Simulation summary

Li₂Sn₅(100) surface (P4/mbm), d_slab = 5.1 Å; PET-OMat-S (machine-learned potential); surface energy γ 0.38 J/m²
Pb2TeS (P4/mmm), (110) surface, 6.3 Å film; PET-OMat-S (machine-learned potential); surface energy γ 0.05 J/m²